Within r²SCAN, tetragonal Bi2ThO4Se [P4/mmm, tetragonal] is found to have a heat of formation of -2.2 eV/atom.
Within r²SCAN, cubic PaBe13 intermetallic [Fm-3c, cubic] is found to have a N(E_F) with SOC of 0.31 per eV per atom.
Within r²SCAN, orthorhombic neodymium tantalum oxide Nd3TaO7 [Cmcm, orthorhombic] is found to have a number of electrons in occupied 5d states per Nd atom of 1.2, an occupied Nd 5d band center relative to the valence band maximum of -2.33 eV, a number of electrons in occupied 5d states per Ta atom of 2.3, an occupied Ta 5d band center relative to the valence band maximum of -3.74 eV, a number of electrons in occupied 2p states per O atom of 4.9 and an occupied O 2p band center relative to the valence band maximum of -1.92 eV.
orthorhombic strontium cobalt oxide Sr2CoO4 [Cmce, orthorhombic] was studied in r2SCAN+U, where its E_hull equals 0.0 meV/atom and its volumetric mass density equals 5.39 g/cm^3.